Calculated properties

At the HSE06 level, ordered PbHf0.5Ti0.5O3 [P4/mmm, tetragonal] shows a calculated band gap of 2.9 eV. At the SevenNet-l3i5 (machine-learned potential) level, MoKCsOF5 [Imm2, orthorhombic] ((010) in-plane biaxial strain of -1%) shows a volume of 21 Å³ per atom. According to r2SCAN, Cu2FeGeSe4 [Pmn21] (remark: not the ground state; doubtful: it includes the strain energy of another functional's geometry) has an energy of formation of -0.3 eV per atom. At the r2SCAN level, ordered MgP0.5As1.5 [Cmc21, orthorhombic] shows a density of 3.466 g/cm³, a mean distance to the nearest neighbour of 2.385 Å, a lattice constant a of 12.43 Å, a lattice constant b of 7.156 Å, a lattice constant c of 6.558 Å and a mean distance from the As site to its first shell of neighbours of 2.314 Å. According to r2SCAN, Cu4Ni3Ru [Cmm2, orthorhombic] ([010], [100] shear strain component = +3.38%) has a calculated band gap of 0.0 eV. At the r2SCAN+rVV10 level, HfHgS2 [R-3m] shows a calculated band gap of 0.4 eV. At the HSE06 level, Ag5ZrSc4 [P4/mmm, tetragonal] shows a calculated band gap of 0.0 eV. According to RPA@PBEsol, InCo2Ge [Fm-3m, cubic] (remark: doubtful: it includes the strain energy of another functional's geometry) has an energy of formation of 0.2 eV per atom.